DFT results

O4 Ti2 V1 in Fdd2, no. 43
functional: Boltzmann equation in r2SCAN+U
remark: without scattering by spins
ratio of the best direction's lattice thermal conductivity to the worst's at 300 K by the Boltzmann equation in r2SCAN+U: 1.53
lattice thermal conductivity in its worst direction at 300 K by the Boltzmann equation in r2SCAN+U: 8.41 W/(m K)
mean lattice thermal conductivity at 300 K by the Boltzmann equation in r2SCAN+U: 10.31 W/(m K)

Mg1 O3 V1 in Cmcm, no. 63
functional: Boltzmann equation in r2SCAN+U
remark: without scattering by spins
ratio of the best direction's lattice thermal conductivity to the worst's at 300 K by the Boltzmann equation in r2SCAN+U: 1.36
lattice thermal conductivity in r2SCAN+U at 300 K in the worst direction: 10.6 W/(m K)
mean lattice thermal conductivity at 300 K by the Boltzmann equation in r2SCAN+U: 13.00 W/(m K)